DFT results

We ran r2SCAN meta-GGA on tetragonal Pt4In3Sn (space group I4/mmm, tetragonal) and found that its N(E) within ~0.2 eV of EF is 0.338 states/eV per atom, its polycrystalline shear modulus in the Voigt-Reuss-Hill approximation is 11.53 GPa, its modulus of elasticity (Hill average) is 33.75 GPa, its polycrystalline Poisson's ratio ν (Hill average) is 0.463, its polycrystalline longitudinal sound velocity is 3.410 km/s and its transverse acoustic velocity vT in polycrystalline form is 0.895 km/s.
We ran MS1 on cubic Rb2CuTlF6 (space group Fm-3m, cubic) and found that its N(E) within ~0.2 eV of EF is 0.404 states/eV per atom and its maximum spin magnetic moment on a single atom is 0.000 μB.
We ran DFT (PBEsol) on anhydrous copper nitroprusside (FeCuC5N6O) and found that its net spin moment is 0.1 μ_B/atom.
When TiZrTaSe6 (space group P3m1) (-3% biaxial strain in the (0001) plane) is calculated with r2SCAN+rVV10, the mean atomic volume is 22 Å3/atom.
We ran HISS on rhombohedral KUF6 (space group R-3, rhombohedral) (remark: doubtful) and found that its lowest zone-center optical phonon frequency (negative if imaginary) is 50.58 cm^-1.
When tetragonal Rb2NiCl5 (space group I4mm, tetragonal) is calculated with MACE-MPA-0 (machine-learned potential) (remark: without LO-TO splitting), the highest optical phonon frequency at Γ is 322 cm^-1.
When trigonal NaIrS2 (space group P-3m1, trigonal) is calculated with HISS, the calculated lowest direct bandgap is 3.091 eV, the hole effective mass (harmonic mean over directions) is 0.949 m_e, the polycrystalline shear modulus in the Voigt-Reuss-Hill approximation is 46.60 GPa, the modulus of elasticity (Hill average) is 118.1 GPa, the elastic constant C11 is 203.6 GPa and the elastic constant C12 is 65.43 GPa.
We ran DFT (PBEsol) on tetragonal Mn4Co3Ni (space group I4/mmm, tetragonal) and found that its mean atomic volume is 11 Å3/atom.
When monoclinic TiZrN2 (space group C2/m, monoclinic) (uniaxial strain ∥ [010]: +0.8%) is calculated with r2SCAN meta-GGA, the distance from zirconium to the furthest atom in its first coordination sphere is 2.295 Å and the mean transverse strain ε_trans is -0.198 %.
We ran DFT (PBEsol) on rhombohedral Fe6Si3N2 (space group R-3m, rhombohedral) (at a pressure of 6 GPa) and found that its net spin moment is 0.3 μ_B/atom.
Experiment gives MgBr2 (P-3m1) a band gap of 8.2 eV. When tetragonal MgBr2 (space group I-42d, tetragonal) is calculated with GW (G0W0 from r2SCAN), the calculated lowest direct bandgap is 7.170 eV.
When rhombohedral Mn4GeTe5 (space group R-3m, rhombohedral) is calculated with r2SCAN meta-GGA (remark: not the ground state), the N(E) within ~0.2 eV of EF is 0.121 states/eV per atom, the spin polarization near the Fermi level is 89.45 %, the polycrystalline shear modulus in the Voigt-Reuss-Hill approximation is 32.07 GPa, the modulus of elasticity (Hill average) is 80.67 GPa, the elastic constant C11 is 95.90 GPa and the elastic constant C12 is 33.01 GPa.
In experiments on unstrained AuIn2 (Fm-3m), the band gap is 0 eV (a metal, no gap). We ran OFR2 on cubic AuIn2 (space group Fm-3m, cubic) ([001]–[110] shear strain: +5.4%) and found that its calculated energy gap is 0.0 eV.
When PbCoF4 (space group C2/m) is calculated with PBEsol+SOC, the net spin moment is 0.5 μ_B/atom.
We ran PET-OMat-S (machine-learned potential) on MnPd8 (space group I4/mmm) and found that its compression modulus is 139 GPa.
When tetragonal Fr2PtH4 (space group I4/mmm, tetragonal) is calculated with HSE06 hybrid DFT, the elastic constant C13 is 9.33 GPa, the elastic constant C33 is 25.24 GPa, the elastic constant C44 is 5.07 GPa, the polycrystalline Poisson's ratio ν (Hill average) is 0.329, the polycrystalline longitudinal sound velocity is 1.780 km/s and the transverse acoustic velocity vT in polycrystalline form is 0.898 km/s.